| formula | symmetry | case | functional | remark | result |
|---|---|---|---|---|---|
| Pt2Pd2Mg | Immm | on the lattice of Pt2Pd2Zn | DFT (PBEsol) | without LO-TO splitting | maximum zone-center phonon frequency (no LO-TO splitting) 309 1/cm |
| BaHfAu2Ga2 | Amm2 | - | WC | - | electronic DOS in a window of about ±0.4 eV centered on the Fermi energy 0.457 states/eV per atom |
| BaSrCaAs2 | #36 | - | PET-OMAD-S+D3(BJ) (machine-learned potential) | doubtful: it relaxed to a cell whose proportions differ from the given one's by over 8% | cell volume per atom 30.4 Å³/atom |
| RbTl2TaO4 | #8 | - | DFT-LDA | doubtful: it includes the strain energy of another functional's geometry | heat of formation -2.00 eV per atom |
| In4AlAs4Sb | R3m | +2.25% shear strain between [1-100] and [11-20] | GW (G₀W₀@r2SCAN) | doubtful: the result may have an error that comes from the set-up or the analysis | calculated smallest direct gap 0.545 eV |
| HfTiVN3 | #156 | +1.6% biaxial strain in the (0001) plane, other dimensions held | PET-OMat-S (machine-learned potential) | - | total energy per atom referenced to zero strain 8.108 meV atom⁻¹; mean in-plane stress (negative in compression) 7.790 GPa |
| Fe2InGe | #225 | - | DFT (PBEsol) | not the ground state | theoretical density 9.071 g/cm3; nearest-neighbor distance averaged over all atoms 2.610 angstrom; unit-cell parameter a 6.028 angstrom; average distance from the In site to its 8 nearest neighbors 2.610 angstrom |
| Zn4SSe2Te | I-42m | - | DFT (PBEsol) | - | cell volume per atom 22.8 Å³/atom |
| Ba2ScSbO6 | Fm-3m | +0.75% biaxial strain in the (001) plane | SCAN | - | total energy per atom referenced to zero strain 1.388 meV atom⁻¹; mean in-plane stress (negative in compression) 2.308 GPa |
| BaSr4N2Te2 | #12 | - | MACE-MPA-0 (machine-learned potential) | - | cell volume per atom 32.9 Å³/atom |
| BeZn4Se2Te3 | Cm | at 3 GPa | evGW0@r2SCAN | - | calculated band-gap energy 2.79 eV |
| MgCd3S3Se | #6 | - | DFT (PBEsol) | - | θ_D from elastic constants 221.0 K |
| LiYPdSn | #216 | - | PET-OMat-S (machine-learned potential) | - | G_VRH 43.40 GPa; VRH Young's modulus 110.5 GPa; second-order elastic constant C11 118.0 GPa; second-order elastic constant C12 62.29 GPa; second-order elastic constant C44 58.47 GPa; polycrystalline Poisson's ratio ν (Hill average) 0.272 |
| MgCdZnO3 | #156 | +1.5% uniaxial strain along [1-100] | r2SCAN-L | - | calculated smallest direct gap 0.722 eV |
| A15 Fe | #223 | - | HSE12 | without LO-TO splitting | maximum zone-center phonon frequency (no LO-TO splitting) 377 1/cm |
| K4H2ClBr | P2/m | at 4 GPa | evGW0@r2SCAN | - | calculated band-gap energy 7.35 eV |
| Ca2Al3GaTe8 | #6 | - | optB88-vdW | doubtful: it includes the strain energy of another functional's geometry | heat of formation -0.80 eV per atom |
| LiCaRuGa3 | #160 | - | hybrid DFT (HSE06) | - | cell volume per atom 17.6 Å³/atom |
| BaPdPO6 | P312 | - | SevenNet-0 (machine-learned potential) | - | heat of formation -1.60 eV per atom |
| PtCuAl | Imm2 | - | hybrid DFT (HSE06) | - | cell volume per atom 13.6 Å³/atom |
| Li2HgSiSe2Te2 | #42 | +3.6% shear strain between [010] and [100] | DFT (r2SCAN) | - | total energy per atom referenced to zero strain 1.001 meV atom⁻¹; tangential stress 0.328 GPa |
| NaAlS2 | P-4m2 | - | PET-OMAD-S (machine-learned potential) | - | heat of formation -1.15 eV per atom |
| RbLiCl2 | #129 | +1.6% uniaxial strain along [001] | DFT (r2SCAN) | without LO-TO splitting | maximum zone-center phonon frequency (no LO-TO splitting) 385 1/cm |
| Na2FeO2 | #164 | - | DFT (PBEsol) | not the ground state | heat of formation -1.08 eV per atom |
| In2Al3As3Bi2 | #44 | - | r2SCAN+SOC | - | electronic DOS in a window of about ±0.2 eV centered on the Fermi energy 0.011 states/eV per atom |
| InAl2As3 | #119 | on the lattice of InAl2P3 | DFT (PBEsol) | without LO-TO splitting | maximum zone-center phonon frequency (no LO-TO splitting) 409 1/cm |
| KNa2LaI6 | #146 | - | PET-MAD-S 1.6 (machine-learned potential) | - | G_VRH 4.76 GPa; VRH Young's modulus 12.71 GPa; second-order elastic constant C11 18.20 GPa; second-order elastic constant C12 10.96 GPa; second-order elastic constant C13 9.45 GPa; second-order elastic constant C33 19.27 GPa |
| AuGeAs2 | #12 | - | DFT (PBEsol) | - | polycrystalline transverse sound velocity 1.997 km s⁻¹; θ_D from elastic constants 246.8 K |
| Ru4Zn2SnGe | #123 | - | SevenNet-l3i5 (machine-learned potential) | - | bulk modulus K 192 GPa |
| ZrTi2Te6 | #162 | - | rVV10 | without LO-TO splitting | maximum zone-center phonon frequency (no LO-TO splitting) 234 1/cm |
| Sr3CaRh6Mg2 | #160 | - | PET-OMat-S (machine-learned potential) | - | heat of formation -0.30 eV per atom |
| Bi2O2Se | I4/mmm | +3% biaxial strain in the (100) plane | WC | without LO-TO splitting | maximum zone-center phonon frequency (no LO-TO splitting) 421 1/cm |